compound  space group  case  method  remark  result
wurtzite GaN co-doped with Mg on 2.08% of cation sites and O on 2.08% of anion sites  -  stress-free, Ga₄₇MgN₄₇O SQS supercell, one configuration, monodomain  r2SCAN+rVV10  not checked against measurements  C11 358 GPa; C12 136 GPa; C13 98 GPa; C33 394 GPa; C44 95 GPa
Mo_2 cluster on α-cristobalite SiO₂(101) functionalized with F at 4.9 per nm²  -  non-reacted adsorption configuration  PBEsol  the same calculation in r2SCAN+rVV10 missed its lab check  energy of the heaped or upright form less the flat-lying form 0.08 eV
pair of neutral P and Co atoms in vacuum  -  different orbitals for different spins, lowest state found  scalar-relativistic r2SCAN  -  expectation value of the total spin-squared operator S² at r = 0.5 Å 0.00; expectation value of the total spin-squared operator S² at r = 0.6 Å 0.00; expectation value of the total spin-squared operator S² at r = 0.7 Å 2.01; expectation value of the total spin-squared operator S² at r = 0.8 Å 2.02; expectation value of the total spin-squared operator S² at r = 0.9 Å 2.02; expectation value of the total spin-squared operator S² at r = 1 Å 2.02
Si atom dissolved interstitially in amorphous Ti₄₂Si₈N₅₀  -  inserted into the largest voids, then relaxed, average over sites  RPBE on r2SCAN geometries  not checked against measurements; a learned potential made the glass; the glass settled further at some sites  formation energy with μ_Si = E(bulk Si) 0.60 eV
amorphous ternary oxide containing indium and gallium in a mole ratio of 3 to 1  -  Ga atom (bonded to 5 O; 2.51 Å from the defect) at interstitial H (charge -1; as a hydroxyl; nearest metals Ga at 2.4 Å, Ga at 2.5 Å, In at 2.7 Å, Ga at 2.8 Å and In at 3.0 Å)  r2SCAN  not checked against measurements; a learned potential made the glass; it may ionize in a larger cell; metals trap two of the electrons, and in HSE06 such forms are almost never as stable as charge +1; includes a lasting rearrangement of the glass; without the cell's charged background, about 0.2 eV higher per unit of positive charge; with the core hole its sign may differ  initial-state Ga 1s core-level shift (CLS) from the mean Ga binding energy in the defect-free film -0.12 eV; initial-state Ga 1s core-level binding energy shift relative to the same atom in the defect-free structure 0.07 eV
pair of bare Mo(110) and, as its reference, amorphous SiO₂ with 4.1 OH/nm²  -  initial uptake of tetrakis(dimethylamido)titanium with no inhibitor, P_prec = 10 Pa  transition-state theory on r2SCAN+rVV10 (no better than guessing on published processes)  this method missed its lab check on sticking probabilities; first steps on ideal surfaces, not a film's selectivity; one patch of a glass that a learned potential made; the slab has a lower form; this approach missed its lab check on selectivity; uptake on Mo(110) may be too high; uptake on SiO2 may be too high  lg of the substrate-to-substrate uptake rate ratio, Mo(110) divided by SiO₂, T = 150 °C 0.0; lg of the substrate-to-substrate uptake rate ratio, Mo(110) divided by SiO₂, T = 250 °C 0.0; lg of the substrate-to-substrate uptake rate ratio, Mo(110) divided by SiO₂, T = 350 °C 0.6
L12 TiIr3  Pm-3m  -  r2SCAN  not checked against measurements  Drude plasma frequency squared, (ħω_p,D)² 35.8 eV²
amorphous In-Ga-Zn oxide (In:Ga:Zn = 1:3:6)  -  In atom (bonded to 6 O; 3.64 Å from the defect) at an O vacancy (charge +2; the missing O was bonded to 4 Zn; nearest metals Zn at 2.2 Å, Zn at 2.3 Å, Zn at 2.5 Å, Zn at 2.6 Å and Zn at 2.7 Å)  r2SCAN  such values missed their lab check, which had only other elements; a learned potential made the glass  ¹¹⁵In quadrupolar coupling constant C_Q -96 MHz; asymmetry parameter of the nuclear quadrupole interaction 0.88
pair of neutral Cu and Rh atoms in vacuum  -  b = 0 trajectory on the lowest electronic state found, as a function of relative translational energy  scalar-relativistic ωB97M-V  not checked against measurements  minimum internuclear distance at a collision energy of 1000 eV 0.608 Å; minimum internuclear distance at a collision energy of 3000 eV 0.4368 Å
0.25 ML O(hcp)/Ru(0001)-(2×2)  -  surface O atom (bonded to Ru, and to C of the adsorbate; 1.0 Å above the adsorbate-free surface's top heavy atom) beside intact adsorbed 1,3-dimethylimidazol-2-ylidene, areal coverage of 0.99 per square nanometer  r2SCAN on r2SCAN+rVV10 geometries  a bond of the surface opens  net Bader charge of the oxygen atom in the ground state -1.17 e; q_Bader(O) with the core hole (hole charge included) -0.73 e
V_O defect in the interface region of a-HfO₂ on a-InGa₃Zn₂O₈  -  at a depth of 1.7 Å in amorphous InGa₃Zn₂O₈ from interface 2, with 2 Ga, 1 In and 1 Zn nearest neighbors  TASK  one site in one model; one charge is only metastable; the glass itself may hold the carrier; a nearby site is lower; a lower state of another sort isn't counted; not converged with the cell's size; a lower structure may be missing; the same calculation in HSE06 missed its lab check  (+2/+1) charge transition level above the VBM of amorphous InGa₃Zn₂O₈ 2.87 eV
Si-H bond oxidation by aqueous HO₂⁻ (SiGe cluster model Si(GeH₃)F₂-H)  -  with 3 extra water molecules treated explicitly, 1 mol L⁻¹ etchant, oxidation via a multistep mechanism  ωB97M-V/SMD//B3LYP-D4  this method missed its lab check  ΔG of the reactant complex vs. separated reactants (25 °C) 14.5 kJ mol⁻¹; free energy of the adduct intermediate relative to the isolated reactants at 25 °C -50.0 kJ mol⁻¹; Gibbs free energy of the product complex relative to the separated reactants at 25 °C -501.2 kJ mol⁻¹